Co3Au3Sn2 [R-3m] (on the lattice of Co3Cu3Sn2) was studied in DFT (LDA), where its density of states within about 0.2 eV of the Fermi level equals 0.850 states/eV per atom and its largest spin moment on one atom equals 0.000 μB.
Within PBE+D3(BJ), Ga4S3Se3 [P2/m] (remark: doubtful) is found to have a density of states within about 0.2 eV of the Fermi level of 0.178 states/eV per atom.
KMnH$_{3}$ [Pm$\bar{3}$m, No. 221] was studied in LDA (VWN) (remark: doubtful), where its density of states within about 0.2 eV of the Fermi level equals 0.498 states/eV per atom and its spin polarisation near the Fermi level equals -69.39 %.
MoNb$_{2}$N$_{3}$ [P$\bar{3}$m1, No. 164] was studied in DFT (PBEsol), where its density of states within about 0.2 eV of the Fermi level equals 0.556 states/eV per atom.
Fe$_{3}$Au [Pm$\bar{3}$m, No. 221] was studied in DFT (r2SCAN), where its density of states within about 0.2 eV of the Fermi level equals 0.920 states/eV per atom, its spin polarisation near the Fermi level equals -73.56 %, its shear modulus (Hill average) equals 1.86 GPa, its Young's modulus (Hill average) equals 5.55 GPa, its elastic constant C11 equals 160.2 GPa and its elastic constant C12 equals 153.4 GPa.
Within DFT (PBEsol), TiMoN$_{2}$ [P$\bar{6}$m2, No. 187] is found to have a density of states within about 0.2 eV of the Fermi level of 0.584 states/eV per atom and a mean Fermi velocity of 2.666 10⁵ m/s.
Within DFT (PBEsol), WS3 [Imma] (-1% biaxial strain in the (010) plane) is found to have a density of states within about 0.2 eV of the Fermi level of 0.519 states/eV per atom, an energy relative to the unstrained cell of 2.311 meV/atom and a mean in-plane stress, positive in tension of -1.909 GPa.
CoAl$_{3}$ [R$\bar{3}$m, No. 166] was studied in DFT (r2SCAN), where its density of states within about 0.2 eV of the Fermi level equals 0.360 states/eV per atom, its mean Fermi velocity equals 6.506 10⁵ m/s, its spin polarisation near the Fermi level equals -34.01 % and its largest spin moment on one atom equals 0.993 μB.
Pd2GeSi [P4mm] (+2.25% shear strain between [110] and [001]) was studied in DFT (PBE), where its density of states within about 0.2 eV of the Fermi level equals 0.248 states/eV per atom, its mean Fermi velocity equals 7.304 10⁵ m/s, its energy relative to the unstrained cell equals 1.513 meV/atom and its shear stress equals 1.369 GPa.
Within DFT (PBEsol), In3Al2PSb4 [R3m] is found to have a density of states within about 0.2 eV of the Fermi level of 0.039 states/eV per atom.
Within DFT (LDA), ScTi3C4 [Cmmm] (+1.5% biaxial strain in the (010) plane) is found to have a density of states within about 0.2 eV of the Fermi level of 0.278 states/eV per atom.
Within DFT (PBE), Zr3Ga2 [P4/mbm] is found to have a density of states within about 0.2 eV of the Fermi level of 1.107 states/eV per atom.
PtNi$_{3}$Al$_{4}$ [P4/mmm, No. 123] (-4.5% uniaxial strain along [110], other dimensions held) was studied in DFT (PBEsol), where its density of states within about 0.2 eV of the Fermi level equals 0.409 states/eV per atom, its energy relative to the unstrained cell equals 27.52 meV/atom and its uniaxial stress, positive in tension equals -15.86 GPa.
Ti$_{2}$ZnSn [Pmmm, No. 47] (at 3 GPa) was studied in DFT (PBEsol), where its density of states within about 0.2 eV of the Fermi level equals 0.743 states/eV per atom and its mean Fermi velocity equals 3.288 10⁵ m/s.
Within optB88-vdW, Sr2ZrMoO6 [P4/mmm] is found to have a density of states within about 0.2 eV of the Fermi level of 0.276 states/eV per atom.
CsGaSeTe [Pmm2, No. 25] was studied in DFT (PBEsol), where its density of states within about 0.2 eV of the Fermi level equals 0.175 states/eV per atom and its mean Fermi velocity equals 3.376 10⁵ m/s.
Within PBE+rVV10L, ordered Hf$_{0.5}$Zr$_{0.5}$Se$_{2}$ [P4/mmm, No. 123] (remark: doubtful) is found to have a density of states within about 0.2 eV of the Fermi level of 0.334 states/eV per atom.
A two-dimensional structure of Ga$_{2}$SeTe$_{2}$ was studied in RPBE, where its density of states within about 0.2 eV of the Fermi level equals 0.400 states/eV per atom.
Within SCAN, HfTi$_{2}$IrSi$_{4}$ [Pm, No. 6] (-1.2% biaxial strain in the (001) plane) is found to have a density of states within about 0.2 eV of the Fermi level of 0.459 states/eV per atom.
Within PW91, a sheet of Zr2SnPtTe8 is found to have a density of states within about 0.2 eV of the Fermi level of 0.379 states/eV per atom.
Within DFT (PBEsol), Zr6TiTe2 [P-62m] (on the lattice of Zr6FeTe2) is found to have a density of states within about 0.2 eV of the Fermi level of 0.687 states/eV per atom.
Within DFT (LDA), PdNiGe$_{2}$ [P2$_{1}$/m, No. 11] (-0.75% uniaxial strain along [010]) is found to have a density of states within about 0.2 eV of the Fermi level of 0.353 states/eV per atom.
Within DFT (PBEsol), InBi (indium bismuthide) [Immm, No. 71] (-0.5% uniaxial strain along [100]) is found to have a density of states within about 0.2 eV of the Fermi level of 0.445 states/eV per atom, a mean Fermi velocity of 11.59 10⁵ m/s and a uniaxial stress, positive in tension of -0.501 GPa.
Co$_{3}$Pd [C2/m, No. 12] was studied in DFT (PBEsol), where its density of states within about 0.2 eV of the Fermi level equals 1.009 states/eV per atom, its spin polarisation near the Fermi level equals -72.25 % and its largest spin moment on one atom equals 1.733 μB.